ωB97M-V//ωB97X-D3(BJ) gives the gas-phase ion-pair formation e⁻ + AlH(NMe2) → AlH⁻ + NMe2⁺ (rearranged) + e⁻ (remark: not checked against measurements) a thermochemical threshold energy at 0 K of 8.01 eV.
optB88-vdW//rev-vdW-DF2 gives Si2H6 adsorbed on Ru(10-15) precovered with 1.8 acac per nm² (1.69 nm² cell, acac: acetylacetonate) (remark: the same calculation in rev-vdW-DF2 missed its lab check on clean surfaces; an adsorbed state may be short-lived; only a state on top of the layer, and a chemisorbed one may have been missed; it may split as it lands) an adsorption energy (negative if bound) of -0.47 eV.
r2SCAN predicts that the V_P–B complex in MoP (space group P$\bar{6}$m2) (boron with 6 Mo in its first coordination shell) has a shortest B-Mo distance of 2.39 Å and a distance of B from the nearest ideal P site (a vacated one) of 0.00 Å.
r²SCAN+rVV10 predicts that vacancy-compensated N-doped tetragonal Hf$_{0.5}$Zr$_{0.5}$O$_{2}$ (P42/nmc), with N on 3.12% of anion sites and vacancies on 1.56% of O sites (on a (001) polar-phase template at -2% epitaxial strain, in its own energetically favored orientation, one Hf$_{16}$Zr$_{16}$O$_{61}$N$_{2}$ quasirandom configuration) has a mean Bader charge of Hf of 2.72 e, a mean Bader charge of Zr of 2.68 e, a mean Bader charge of O of -1.36 e and a mean Bader charge of N of -1.76 e.
HSE06+rVV10 on r²SCAN+rVV10 geometries predicts that one Mo atom on free-standing monolayer 1H-MoS2 with two neighbouring empty S columns (remark: the same calculation in r2SCAN+rVV10 missed its lab check) has an energy relative to the free atom (at the transition state for passing through) of -3.50 eV and an energy relative to an adatom on the pristine sheet (at the transition state for passing through) of -2.29 eV.
HSE06 gives an O vacancy near the interface of amorphous ZrO2 on amorphous SiO2 (4.0 Å into the amorphous ZrO2 from interface 2, at a site bonded to 3 Zr) (remark: one site in one model) a net spin moment (charge state -1) of 1 μB, a shortest distance across the vacancy, Zr-Zr (charge state -1) of 3.08 Å and a largest Hirshfeld spin of one atom, on Zr (charge state -1) of 0.45 μB.
r²SCAN ΔSCF on r²SCAN+rVV10 geometries predicts that a surface Hf atom (bonded to 6 O and H; 1.6 Å below the adsorbate-free surface's top heavy atom) beside the adsorbed product of the step O-SiH2(NHtBu)* + H2O → O-SiH2(OH)* + tBuNH2 (earlier: SiH2(NHtBu)2 binds at O-H and loses NHtBu as tBuNH2) on surface-hydroxylated m-HfO$_{2}$($\bar{1}$11) (2.3 OH_t and 2.3 OH_br per nm²) (adsorbate coverage of 0.76 per nm²) (remark: its lab check passed, but had no case like this; its calibration, in a metal, may not carry over; the product may have lower forms; less sure for a transition metal in a compound) has a core-level Hf 4f7/2 binding energy (from the vacuum level of the adsorbate-free surface, calibrated to one measured line) of 21.34 eV.
r2SCAN gives P in an interstitial position in MoN (space group Pnma) (competing low-energy geometry, P_N plus the kicked-out N in an off-lattice position, P coordination: 6 Mo + 7 N, d(P–nearest ideal N site) = 0.07 Å) (remark: rough, from a coarse k-mesh) a relaxation volume of 20.5 Å³.
r2SCAN gives F on O's site next to Li on Ga's site in β-Ga2O3 (space group C2/m) (charge -1, on the O site with 3 Ga at 1.84 to 1.94 Å and the Ga site with 4 O at 1.84 to 1.87 Å, atom: F with 1 Li at 1.98 Å, 2 Ga at 2.01 Å and 1 O at 2.56 Å, part of the defect) a Bader charge of F (ground state) of -0.79 e.
ωB97M-V//ωB97X-D3(BJ) gives the gas-phase dissociative electron attachment e⁻ + CoCp(CO)(CNMe) → Co(CO)(CNMe) + Cp⁻ (CNMe: methyl isocyanide) (remark: not checked against measurements) a thermochemical threshold energy at 0 K of 1.37 eV.
r2SCAN predicts that the Cl_O defect in amorphous InGaZnO$_{4}$ with a low mass density of 5.24 g cm⁻³ (averaged over sites) (remark: a learned potential made the glass; not checked against measurements; only 4 of 8 sites gave a value; a lower hop is often missed; one hop doesn't show how mobile it is; the sites that gave a value needn't be typical) has a lowest single-hop barrier (charge +1, Cl moves to another place) of 1.41 eV.
HSE06 predicts that H in an interstitial position neighboring substitutional Li on the Al site in wurtzite AlN (charge +1, spin 1, about Cs symmetry, nucleus: N with 4 Al at 1.87 to 1.90 Å, 2.91 Å from the atom with the most spin, mean of 2 alike) (remark: the ground state is unsure) has a principal ¹⁴N hyperfine value (smallest in size) of 0.00 MHz, a principal ¹⁴N hyperfine value (middle in size) of 0.01 MHz, a principal ¹⁴N hyperfine value (largest in size) of 4.42 MHz and a core-polarization part of the isotropic ¹⁴N hyperfine coupling of -1.38 MHz.
PBEsol predicts that the band of the symmetric stretch of H bonded to Ge and Si (one mode per cell) at the reacting site after the step Ge2H6(g) → Ge2H5* + H* (at the two atoms of one dimer (bare Ge and bare Ge)) on clean Si(001)-2×1 (2.4 nm² cell) (remark: the product may have lower forms) has a harmonic wavenumber of 891 cm-1.
rev-vdW-DF2 gives antiparallel-stacked bilayer GeI$_{2}$ (AbC CbA) (stacking notation starts at the bottom, capitals mark anions) (remark: not checked against measurements; sensitive to the choice of valence shells) an energy relative to AbC AcB stacking of 75.50 meV per unit cell and an interlayer spacing between the facing atomic planes of 4.065 Å.
HSE06 on r²SCAN geometries predicts that wurtzite CdSe (P63mc) with Al on 2.78% of the Cd sites (4.9×10²⁰ cm⁻³) (periodic array of neutral dopants, at the undoped r2SCAN+rVV10 lattice, no spin-orbit coupling) (remark: not checked against measurements) has a Fermi level above the conduction band edge (undoped host with as many electrons in rigid bands) of 1.107 eV and a density of states at the Fermi level (undoped host with as many electrons in rigid bands) of 1e+21 per eV per cm³.
HSE06-D3(BJ)//r²SCAN+rVV10 gives the reaction N-SiH2(NHtBu)* + N → N-SiH(NHtBu)* + NH (hydrogen abstraction by a radical; following N-H* + SiH2(NHtBu)2 → N-SiH2(NHtBu)* + tBuNH2; the grafted Si is bonded to one NH of the surface) on (0001) face of β-Si$_{3}$N$_{4}$ bearing 6.0 NH$_{2}$ and 6.0 NH per 100 Å² (periodic cell with a 1.50 nm² cross section) (remark: not checked against measurements) a reaction energy (from the separated reactants to the separated products) of 0.30 eV, a reaction energy (from the separated reactants to the separated products, at the best site found) of 0.22 eV, a reaction energy (from the separated reactants to the adsorbed products, before desorption) of 0.05 eV and a desorption energy of the gaseous product of 0.24 eV.
r2SCAN predicts that interstitial H in ZnTe (space group F-43m) (charge -1, C2v symmetry, local vibrational mode: the 4th highest of 4, mostly of atoms other than the defect's H) (remark: may lie within the host's longitudinal optical band) has a harmonic wavenumber of 208 cm-1.
optB88-vdW//rev-vdW-DF2 predicts that the reaction Hhfac* → hfac* + H* on Al/Cu-terminated θ-CuAl2(101) (Hhfac: hexafluoroacetylacetone (enol), hfac: hexafluoroacetylacetonate) (remark: the same calculation in rev-vdW-DF2 missed its lab check; the surface itself rearranges) has an activation barrier from the adsorbed reactant of 0.70 eV and an energy of the transition state relative to the gas-phase reactant of -1.35 eV.
harmonic transition-state theory on RPBE//rev-vdW-DF2 gives the reaction Ru(EtCp)2* + H* → Ru(EtCp)* + EtCpH* on Al/Ru-terminated RuAl(110) (EtCpH: 1-ethylcyclopentadiene) (remark: the path may rise further; only an estimate, as no saddle converged) a log10 of the forward rate constant in s⁻¹ (200 °C, per site at unit coverages) of -12.1, a log10 of the forward rate constant in s⁻¹ (300 °C, per site at unit coverages) of -7.6, a log10 of the forward rate constant in s⁻¹ (400 °C, per site at unit coverages) of -4.5 and a log10 of the backward rate constant in s⁻¹ (300 °C, per site at unit coverages) of -14.0.
PBEsol gives substitutional Si on the O site in bixbyite In$_{2}$O$_{3}$ (net charge +4, off-centre Si in the optimised geometry, akin to an interstitial with an adjacent vacancy) a distance from Si to In (the 2 nearest In among the neighbors of Si and of its starting site) of 2.84 Å, a stretching force constant between Si and In (the 2 nearest In among the neighbors of Si and of its starting site) of 5.3 eV/Å², a distance from Si to In (the 3rd nearest In among the neighbors of Si and of its starting site) of 2.86 Å, a stretching force constant between Si and In (the 3rd nearest In among the neighbors of Si and of its starting site) of 4.8 eV/Å², a distance from Si to In (the 4th nearest In among the neighbors of Si and of its starting site) of 4.81 Å and a stretching force constant between Si and In (the 4th nearest In among the neighbors of Si and of its starting site) of -0.2 eV/Å².
r²SCAN+rVV10 predicts that the band of the rock of CH3 bonded to Al (mixed with the motion of the slab's own bonds; antisymmetric Al-O stretch of O bonded to two Al and C; the lower in wavenumber of 2 such; 6 modes per cell) at the reacting site after the step O-SiMe3* + [AlMe2(OiPr)]2 → O-Al2Me3(OiPr)2* + SiMe4 (earlier: SiMe3(NMe2) binds at O-H and loses NMe2 as HNMe2) on hydroxylated α-cristobalite SiO$_{2}$(101) (single silanols, 4.9 OH/nm²) (lateral cell size 1.6 nm²) (remark: such values missed their lab check in r2SCAN+rVV10; the product may have lower forms; less sure, as it couples to atoms that were held) has a harmonic wavenumber (intensity-weighted mean) of 653 cm-1 and a harmonic wavenumber with D in place of H of 539 cm-1.
PBEsol on HSE06 geometries predicts that Cl on O's site next to F on O's site in α-Al2O3 (space group R-3c) (charge +1, spin 1/2, about C1 symmetry) (remark: this charge is never the stable one) has a net spin on all the Al atoms of 0.51 electrons, a net spin on all the Cl atoms of 0.03 electrons, a net spin on all the F atoms of 0.14 electrons and a net spin on all the O atoms of 0.33 electrons.
LDA on PBEsol geometries gives non-crystalline Ni$_{5}$Al$_{3}$ (melt-quenched, ferromagnetic initial moments) (remark: a learned potential made the glass) a mean size of an atom's magnetic moment of 0.00 μB and a largest size of an atom's magnetic moment of 0.00 μB.
r2SCAN predicts that Bi on Ge's site next to P on Ge's site in diamond-cubic Ge (space group Fd-3m) (net spin 1 μB at charge +1 and 0 μB at charge 0) (remark: one charge is never the lowest (negative U); it has rearranged away from the named sites; from an extrapolated curve; such values missed their lab check) has a relaxation energy (charge +1, from the geometry of charge 0) of 0.56 eV and a relaxation energy (charge 0, from the geometry of charge +1) of 0.32 eV.